| Crystal | Symmetry | System | Method | Result |
|---|---|---|---|---|
| Sn<sub>4</sub>C<sub>3</sub>Ge | P3m1 | +2% [1-100] uniaxial strain, lateral dimensions fixed | rev-vdW-DF2 | density of states within about 0.2 eV of the Fermi level 0.236 states/eV per atom; energy relative to the unstrained cell 2.963 meV/atom; uniaxial stress, positive in tension 2.569 GPa |
| α-WO<sub>3</sub> | P4/nmm | +2.25% [001] uniaxial strain, lateral dimensions fixed | DFT-PBEsol | mean distance to the nearest neighbour 1.834 Å; shortest distance from O to its first shell of neighbours 1.764 Å; longest distance from O to its first shell of neighbours 1.905 Å |